With r²SCAN+rVV10, we obtain for an O atom (in NO; bonded to N, and to Si of the surface) of reacted NO (turned into CH3NO (with CH3 from the slab, on Si)) on CH3-terminated amorphous SiO2 (4.1 Si-CH3 nm⁻²) (adsorbed at an areal density of 0.69/nm²) (remark: one small patch, and a learned potential made the glass; other products may be lower) a length of the O–N bond of 1.39 Å, an O–Si bond length to the surface of 1.67 Å and a z − z(top heavy atom of the adsorbate-free surface) of -0.4 Å.